At the r²SCAN level, Y2ZnGeN4 (Fmm2, No. 42) shows an absorption edge at α = 10 μm⁻¹ of 3.128 eV, a R at 589 nm of 22.01 %, a n(589 nm) of 2.767, an Im(ñ) at 589 nm of 0.017, a n(193 nm) of 1.982 and an Im(ñ) at 193 nm of 1.533.
At the optB88-vdW level, MgIr2In (Fm-3m) shows an average DOS within approximately ±0.2 eV of the Fermi level of 0.294 states/eV per atom and a mean Fermi velocity ⟨vF⟩ of 8.828 10⁵ m/s.
According to HSE, the (10-10) facet of In2AgSc3 (P-3m1, No. 164) (4.3 Å thick) has a computed band gap Eg of 0.00 eV.
According to HSE, the (010) facet of orthorhombic GdF3 (3.5 Å thick) has a conduction band minimum below the vacuum level of 1.88 eV.
At the HSE level, the neutral barium vacancy in SnCu4Ba2Sb3 (P-4m2, No. 115) (30-atom supercell, elemental reference states) (remark: doubtful: it includes the strain energy of another functional's geometry) shows a defect formation enthalpy ΔHf of 4.14 eV.
At the MGGAC level, Ag substituting for In in TiAl3-type Pd3In (I4/mmm) (1 in 8) shows an average DOS within approximately ±0.4 eV of the Fermi level of 0.564 states/eV per atom.
According to HSE, a tin atom occupying an arsenic lattice site in Al2In2P3As (Fmm2, No. 42) (1/4 substitution) has a substitutional energy of 2.47 eV.
According to r²SCAN, the neutral cobalt vacancy (next to 2 Fe and 6 Mn) in Co6FeMn5 (Cmmm, No. 65) (36 atoms per supercell) has an average DOS within approximately ±0.4 eV of the Fermi level of 0.837 states/eV per atom, a spin polarization near the Fermi level of 41.59 %, a net spin magnetic moment per cell of 74.57 Bohr magnetons and a highest spin moment of any atom of 3.250 Bohr magnetons.
At the GGA-PBEsol level, a cadmium atom occupying a silver lattice site (next to 4 Ag and 8 Al) in Al5Ag3 (P-4m2, No. 115) (1/12 substitution) shows an average DOS within approximately ±0.4 eV of the Fermi level of 0.368 states/eV per atom.
According to GGA-PBEsol, SrSiV2O8 (P-3, No. 147) (remark: doubtful: the cell is unstable against strain in DFT) has a Hill-averaged shear modulus GH of 41.35 GPa, a Young's modulus (Voigt–Reuss–Hill average) of 105.3 GPa, an elastic stiffness coefficient c11 of 151.9 GPa, an elastic stiffness coefficient c12 of 60.21 GPa, an elastic stiffness coefficient c13 of 40.76 GPa and an elastic stiffness coefficient c33 of 119.4 GPa.
At the HSE level, a nickel atom occupying a magnesium lattice site in CaTi2O4-type Al2MgO4 (1/6 substitution) shows an a-axis length of 2.776 angstrom, a b-axis lattice constant of 9.171 angstrom, a c-axis length of 9.381 angstrom and a relative variation of the volume per atom of 0.492 %.
At the r²SCAN level, a silver atom occupying a cadmium lattice site (next to 4 S) in Cd3Mg2S4Te (I-4m2, No. 119) (1/15 substitution) (remark: doubtful) shows a computed largest energy gap near the Fermi level of 1.536 eV.
At the r²SCAN level, the (010) facet of CoFeLa2CGe2 (Cm, No. 8) (6.0 Å thick) shows a work function φ of 3.46 eV.
According to r²SCAN+D3(BJ), a platinum atom occupying a silicon lattice site in TaSi2 (P3212, No. 153) (1/18 substitution) has a substitutional energy of 0.72 eV.
At the OFR2 level, the (110) facet of ZnCoRhTi (F-43m, No. 216) (10.4 Å thick) (remark: doubtful: it includes the strain energy of another functional's geometry) shows a surface formation energy of 2.32 J m-2.
According to GGA-PBEsol, TaGdNaKO5 (P4/nmm, No. 129) has an a-axis length of 5.639 angstrom, a c-axis length of 8.221 angstrom, a density ρ of 6.102 g cm⁻³, a mean nearest-neighbour (NN) spacing of 2.112 angstrom and a closest atom–atom distance of 1.851 angstrom.
According to GGA-PBEsol, BiTiSe2 (P-6m2, No. 187) (remark: doubtful) has a spin polarization near the Fermi level of 0.48 %.
According to DFT-LDA, a phosphorus atom occupying a germanium lattice site in Si2GeSn (Ama2, No. 40) (1/8 substitution) (remark: doubtful: it includes the strain energy of another functional's geometry) has a substitutional energy of 0.29 eV.
At the PBEsol+U level, Eu2O2S (P-3m1, No. 164) shows a net magnetization of 2.40 Bohr magnetons per atom.
At the HISS+SOC level, a free-standing 2D crystal of LaHCl2 (R3m, No. 160) (1-layer slab) shows a computed band gap Eg of 6.46 eV.
According to GGA-PBEsol, a boron atom occupying a germanium lattice site in TlAgGeF6 (F-43m, No. 216) (1/4 substitution) has an a-axis length of 8.301 angstrom, an average bond length at the dopant site (6 nearest neighbors) of 1.643 angstrom and a relative variation of the volume per atom of -5.665 %.
At the EV93 level, CrRh2Se4 (P-1) shows an average DOS within approximately ±0.4 eV of the Fermi level of 0.412 states/eV per atom and a highest spin moment of any atom of 3.191 Bohr magnetons.
According to HSE, the (010) facet of ZrSc5N6 (C2/m, No. 12) (4.8 Å thick) (remark: doubtful: it includes the strain energy of another functional's geometry) has a surface formation energy of 3.19 J m-2.
According to HSE, the (10-11) facet of Mg2SrAs2 (P-3m1, No. 164) (6.8 Å thick) has a conduction band minimum below the vacuum level of 2.06 eV.